formula & case & method & remark & θ$_{H2O}$ [H2O per nm²] \\
\hline
(10-11) surface of hexagonal (P-3m1) La2O3 & with H2O at Δμ = -1.0 eV (relative to the free molecule, 0 K), most stable termination located & r2SCAN+rVV10 & not checked against measurements & 9.1 \\